DFT results

amorphous InGaZnO4 (cooled at 3 K/ps), O atom (bonded to 1 In, 1 Ga and 2 Zn; 3.81 Å from the defect) at interstitial H (charge -1; as H on metal; nearest metals Zn at 1.8 Å, In at 2.0 Å, In at 2.4 Å, Ga at 2.7 Å and Ga at 2.7 Å); r²SCAN (remark: such values missed their lab check; a learned potential made the glass; usually not the lowest form at this charge); ¹⁷O quadrupole coupling C_Q (eQV_zz/h) -2.82 MHz; EFG tensor asymmetry 0.63